DFT results

Formula; Theory; DFT-RPBE adsorption energy E_ads of H [eV]; DFT-RPBE adsorption energy E_ads of N [eV]; Difference in energy of adsorption (H minus N) at the GGA-RPBE level [eV]
L21 Co₂FeAl (110); RPBE; -0.65; -0.57; -0.08